DFT results

crystal  symmetry  case  theory  remark  result
Ca2SnS2O2  Pbam  -  GAM  -  me* 0.38 m0
AgF2H  R-3m  (11-20) facet, 5.5 Å thick layer  r²SCAN  -  surface formation energy 0.26 J/m2
CdZn2O3  I-4m2  (100) facet, 9.9 Å thick layer  PET-OMat-S+D3(BJ) (machine-learned potential)  -  surface formation energy 1.09 J/m2
CrCo5As  P4/mmm  neutral Cr-site vacancy, 28-atom supercell  PBEsol  doubtful  mean outward NN displacement Δr around the defect -0.051 Å; maximum change in position of a host atom 0.091 Å
Mg3IrZn8  Cm  neutral C interstitial, 36-atom supercell  PBEsol  -  electronic density of states near the Fermi level (within about 0.4 eV) 0.248 states/eV per atom
Au4Cu3In  C2/m  neutral Cu-on-In antisite defect, 32-atom supercell  BEEF-vdW  -  electronic density of states near the Fermi level (within about 0.4 eV) 0.315 states/eV per atom
UO2F2  R-3m  -  r2SCAN+D3(BJ)  -  calculated Eg 2.72 eV
SnTe3  P4/nmm  (100) surface, 8.8 Å film  HSE06  -  workfunction 4.56 eV